Simulation summary

HSE06 + SOC run on a-Ti0.50Si0.50/Si (contact sample 10, dopant: Sb_Si, plane 2, site 2, NN: 4 Si) finished: segregation energy relative to the bulk = -0.641 eV, ΦBn shift = -0.327 eV
PET-MAD (a learned potential) run on Ru (10-15) GB with O_i (site 1) + C_Ru (loose site) + S_Ru (tight site) finished: average segregation energy per defect = -1.04 eV, grain boundary energy = 0.178 J/m2, excess volume per unit area = 1.01 Å
PET-MAD (a learned potential, unrelaxed) run on a-Ti0.50(Si,Ge)0.50/Si0.5Ge0.5 interface model 2 with S_Ge in plane 4 (site 3, first shell of 1 Ge and 3 Si) finished: segregation energy relative to the bulk = -0.223 eV
LDA (SIESTA, on a learned potential's structure, single-ζ) run on Σ5(310) grain boundary in molybdenum with sulfur replacing the host atom at the small-volume site finished: specific resistance γR = 1.217 fΩ m²
r2SCAN (our DFT code, on a learned potential's structure) run on clean Σ5(310) Cu GB finished: specific resistance γR = 0.1546 fΩ m²
r2SCAN (VASP, on a learned potential's structure) run on Si(110)/SiO2 interface (model A, ε = +0.8%) with Si hopping via O-Si⁴⁺-O around site 8 (θ(Si-O-Si) = 129°, 153°) finished: formation energy with respect to the atom in crystalline silicon = 3.71 eV, energy after the jump minus energy before = 2.25 eV
BEEF-vdW (VASP, free layers: 2, k points: 12, layers: 4) run on oxygen on V(110) at -2% strain finished: adsorption energy E_ads of O at 1/4 monolayer = -4.82 eV, E_ads(O) from 1/4 to 1/2 ML = -4.15 eV, O adsorption energy (θ = 1/2 → 1 ML) = -3.11 eV, change in work function at a coverage of 1/4 monolayer = -0.06 eV, O–surface stretching frequency at 1/4 ML = 498 cm⁻¹
HSE06 + SOC run on in-film Se-on-Si substitution with 6 Ti and 1 Si neighbours at the a-Ti0.50Si0.50-on-Si contact (site 3, wide sample 8) finished: segregation energy relative to the bulk = -2.96 eV, ΦBn shift = 0.00595 eV